Computed values

CaPb(BO3)2 (space group R-3) by DFT-r2SCAN => E_f -2.35 eV per atom
AuAlSiTe4 (space group C2, monoclinic) by r²SCAN+rVV10 => E_f -0.20 eV per atom